First-principles data

Compound	Symmetry	Functional	Result
tetragonal ZrGeTe	P4/nmm	GGA-PBEsol	C44 79.30 GPa; Hill-averaged Poisson ratio 0.236; isotropic aggregate V_P 4.928 km s⁻¹; transverse elastic wave velocity in the polycrystal 2.897 km s⁻¹; Θ_D (elastic) 346.1 K
tetragonal NiMg5	P4/mmm	PET-OMat-S (machine-learned potential)	C44 36.78 GPa; Hill-averaged Poisson ratio 0.268; isotropic aggregate V_P 5.381 km s⁻¹; transverse elastic wave velocity in the polycrystal 3.031 km s⁻¹; Θ_D (elastic) 372.4 K
trigonal IrAgS2	P-3m1	HISS	C44 -2.04 GPa
BaCaAu2P2	P-3m1	GGA-PBEsol	C44 34.48 GPa; Hill-averaged Poisson ratio 0.275; isotropic aggregate V_P 3.964 km s⁻¹; transverse elastic wave velocity in the polycrystal 2.207 km s⁻¹; Θ_D (elastic) 259.7 K
tetragonal SnAu2	I4/mmm	PET-OMAD-S (machine-learned potential)	C44 19.35 GPa; Hill-averaged Poisson ratio 0.427
tetragonal ZrNbN	P4/nmm	SevenNet-l3i5 (machine-learned potential)	C44 48.44 GPa; Hill-averaged Poisson ratio 0.256; isotropic aggregate V_P 5.293 km s⁻¹; transverse elastic wave velocity in the polycrystal 3.030 km s⁻¹; Θ_D (elastic) 408.4 K
tetragonal ZnPt2Sc3	P4/mmm	HISS	C44 68.49 GPa; Hill-averaged Poisson ratio 0.272; isotropic aggregate V_P 4.708 km s⁻¹; transverse elastic wave velocity in the polycrystal 2.633 km s⁻¹; Θ_D (elastic) 333.0 K
CaScS2	R-3m	PET-OMat-S (machine-learned potential)	C44 61.90 GPa; Hill-averaged Poisson ratio 0.241; isotropic aggregate V_P 6.696 km s⁻¹; transverse elastic wave velocity in the polycrystal 3.911 km s⁻¹; Θ_D (elastic) 474.8 K